1. isolated neutral H–Mn diatomic system, energies in the center-of-mass system, collision at zero impact parameter, lowest state found: scalar-relativistic PBE0 (remark: not checked against measurements) distance of closest approach (at 1 eV) 1.122 Å, distance of closest approach (at 3 eV) 1.018 Å, distance of closest approach (at 10 eV) 0.833 Å, distance of closest approach (at 30 eV) 0.631 Å, distance of closest approach (at 100 eV) 0.4316 Å, distance of closest approach (at 300 eV) 0.2827 Å
2. an isolated pair of neutral Li and Cd atoms, lowest electronic state found, head-on collision, by centre-of-mass energy: scalar-relativistic Hartree-Fock (remark: not checked against measurements) distance of closest approach (at 1 eV) 2.179 Å, distance of closest approach (at 3 eV) 1.782 Å, distance of closest approach (at 10 eV) 1.339 Å, distance of closest approach (at 30 eV) 1.026 Å, distance of closest approach (at 100 eV) 0.744 Å, distance of closest approach (at 300 eV) 0.514 Å
3. isolated neutral Li–Se diatomic system, energies in the center-of-mass system, collision at zero impact parameter, lowest state found: scalar-relativistic r2SCAN (remark: not checked against measurements) distance of closest approach (at 1 eV) 1.531 Å, distance of closest approach (at 3 eV) 1.422 Å, distance of closest approach (at 10 eV) 1.205 Å, distance of closest approach (at 30 eV) 0.934 Å, distance of closest approach (at 100 eV) 0.667 Å, distance of closest approach (at 300 eV) 0.4672 Å
4. isolated neutral Br–Re diatomic system, energies in the center-of-mass system, collision at zero impact parameter, lowest state found: scalar-relativistic MP2 (remark: not checked against measurements) distance of closest approach (at 300 eV) 0.924 Å, distance of closest approach (at 1000 eV) 0.682 Å, distance of closest approach (at 3000 eV) 0.505 Å
5. isolated neutral Ni–Hf diatomic system, energies in the center-of-mass system, collision at zero impact parameter, lowest state found: scalar-relativistic MP2 (remark: not checked against measurements; lacks spin-orbit coupling, which matters here; far from CCSD(T), as second order isn't enough) distance of closest approach (at 30 eV) 1.253 Å
6. isolated neutral H–Al diatomic system, energies in the center-of-mass system, collision at zero impact parameter, lowest state found: scalar-relativistic MP2 (remark: not checked against measurements) distance of closest approach (at 1 eV) 1.079 Å, distance of closest approach (at 3 eV) 1.001 Å, distance of closest approach (at 10 eV) 0.839 Å, distance of closest approach (at 30 eV) 0.622 Å, distance of closest approach (at 100 eV) 0.3641 Å, distance of closest approach (at 300 eV) 0.212 Å
7. an isolated pair of neutral C and Xe atoms, lowest electronic state found, head-on collision, by centre-of-mass energy: scalar-relativistic LDA (remark: not checked against measurements) distance of closest approach (at 1 eV) 1.772 Å, distance of closest approach (at 3 eV) 1.630 Å, distance of closest approach (at 10 eV) 1.414 Å, distance of closest approach (at 30 eV) 1.186 Å, distance of closest approach (at 100 eV) 0.912 Å, distance of closest approach (at 300 eV) 0.658 Å
8. isolated neutral As–Nb diatomic system, energies in the center-of-mass system, collision at zero impact parameter, lowest state found: scalar-relativistic CCSD(T) (remark: not checked against measurements) distance of closest approach (at 1 eV) 1.799 Å, distance of closest approach (at 3 eV) 1.733 Å, distance of closest approach (at 10 eV) 1.591 Å, distance of closest approach (at 30 eV) 1.381 Å, distance of closest approach (at 100 eV) 1.110 Å, distance of closest approach (at 300 eV) 0.855 Å
9. isolated neutral N–Si diatomic system, energies in the center-of-mass system, collision at zero impact parameter, lowest state found: scalar-relativistic PBE0 (remark: not checked against measurements) distance of closest approach (at 1 eV) 1.222 Å, distance of closest approach (at 3 eV) 1.182 Å, distance of closest approach (at 10 eV) 1.086 Å, distance of closest approach (at 30 eV) 0.939 Å, distance of closest approach (at 100 eV) 0.698 Å, distance of closest approach (at 300 eV) 0.4822 Å
10. isolated neutral Ar–Zr diatomic system, energies in the center-of-mass system, collision at zero impact parameter, lowest state found: scalar-relativistic Hartree-Fock (remark: not checked against measurements) distance of closest approach (at 1000 eV) 0.551 Å, distance of closest approach (at 3000 eV) 0.3765 Å
11. isolated neutral Sn–Hg diatomic system, energies in the center-of-mass system, collision at zero impact parameter, lowest state found: scalar-relativistic Hartree-Fock (remark: not checked against measurements) distance of closest approach (at 1 eV) 2.381 Å, distance of closest approach (at 3 eV) 2.136 Å, distance of closest approach (at 10 eV) 1.847 Å, distance of closest approach (at 30 eV) 1.579 Å, distance of closest approach (at 100 eV) 1.292 Å, distance of closest approach (at 300 eV) 1.031 Å
12. isolated neutral Tc–Sn diatomic system, energies in the center-of-mass system, collision at zero impact parameter, lowest state found: scalar-relativistic LDA (remark: not checked against measurements) distance of closest approach (at 1000 eV) 0.702 Å, distance of closest approach (at 3000 eV) 0.504 Å
13. isolated neutral Kr–Hg diatomic system, energies in the center-of-mass system, collision at zero impact parameter, lowest state found: scalar-relativistic CCSD(T) (remark: not checked against measurements) distance of closest approach (at 1000 eV) 0.713 Å, distance of closest approach (at 3000 eV) 0.519 Å
14. isolated neutral Se–Ag diatomic system, energies in the center-of-mass system, collision at zero impact parameter, lowest state found: scalar-relativistic r2SCAN (remark: not checked against measurements) distance of closest approach (at 1 eV) 1.847 Å, distance of closest approach (at 3 eV) 1.758 Å, distance of closest approach (at 10 eV) 1.586 Å, distance of closest approach (at 30 eV) 1.374 Å, distance of closest approach (at 100 eV) 1.120 Å, distance of closest approach (at 300 eV) 0.894 Å
15. isolated neutral Zr–Pd diatomic system, energies in the center-of-mass system, collision at zero impact parameter, lowest state found: scalar-relativistic Hartree-Fock (remark: not checked against measurements) distance of closest approach (at 1000 eV) 0.681 Å, distance of closest approach (at 3000 eV) 0.4814 Å
16. isolated neutral N–Re diatomic system, energies in the center-of-mass system, collision at zero impact parameter, lowest state found: scalar-relativistic ωB97M-V (remark: not checked against measurements; lacks spin-orbit coupling, which matters here) distance of closest approach (at 1 eV) 1.309 Å, distance of closest approach (at 3 eV) 1.273 Å, distance of closest approach (at 10 eV) 1.185 Å, distance of closest approach (at 30 eV) 1.046 Å, distance of closest approach (at 100 eV) 0.851 Å